First-principles data

Q: What does r²SCAN+rVV10 give for MnZn₄Po₅ in I-4?
A: The closest Zn–Po contact distance is 2.72 Å and the closest Mn–Po contact distance is 2.80 Å.

Task: estimate the r2SCAN meta-GGA result for Ca₃In₂Ge₄ in C2/m.
Answer: interband imaginary permittivity ε″ at 3 eV 22 and interband imaginary permittivity ε″ at 5 eV 6.6

Task: estimate the r2SCAN meta-GGA result for Ba₂Ag₃AuIn₄ in P-4m2.
Answer: interband imaginary permittivity ε″ at 0.5 eV 70, interband imaginary permittivity ε″ at 0.75 eV 36, interband imaginary permittivity ε″ at 1 eV 33, interband imaginary permittivity ε″ at 1.25 eV 31, interband imaginary permittivity ε″ at 1.5 eV 23 and interband imaginary permittivity ε″ at 2 eV 12

Task: estimate the r²SCAN+rVV10 result for C8H11N3O6S in P-1.
Answer: formation energy from the elements -0.55 eV per atom

Task: estimate the r2SCAN meta-GGA result for Y₂TiPt₉ in P4/mmm.
Answer: L* (CIELAB colour) 82, CIELAB a* 0.00, color parameter b* -3 and C* value in CIELAB color space 3

Q: What does r2SCAN meta-GGA give for La₂NbRh₃As₄ in P-4m2?
A: The V_zz(La) is -1.79 ×10²¹ V/m², the η of the EFG at La is 0.33, the size of the La NMR quadrupolar coupling C_Q is 8.92 MHz, the frequency of the uppermost La NQR line is 1.89 MHz, the V_zz(Nb) is 2.72 ×10²¹ V/m² and the η of the EFG at Nb is 0.00.

Task: estimate the r2SCAN meta-GGA result for Li₂MgSi in P-43m.
Answer: avg. Bader charge (Li) 0.85 e, avg. Bader charge (Mg) 1.50 e and avg. Bader charge (Si) -3.20 e

Q: What does r2SCAN meta-GGA give for RbMn(CN)₃ in P2₁/c?
A: The closest C–N contact distance is 1.17 Å, the closest Mn–C contact distance is 1.93 Å, the closest Mn–N contact distance is 2.17 Å and the closest Rb–N contact distance is 3.07 Å.